Simulation summary

PBE+D3(BJ) run on ZrCl4 (zirconium tetrachloride) (No. 13), -3.6% equibiaxial strain in (001), other strain components zero finished: mean distance to the nearest neighbour = 2.390 Å, shortest distance from Zr to its first shell of neighbours = 2.321 Å, longest distance from Zr to its first shell of neighbours = 2.662 Å
r2SCAN meta-GGA run on Pt2Pd2GeSi3 (No. 6), uniaxial strain ∥ [001]: +3%, transverse dimensions constant finished: mean distance to the nearest neighbour = 2.455 Å, shortest distance from Pt to its first shell of neighbours = 2.420 Å, longest distance from Pt to its first shell of neighbours = 3.040 Å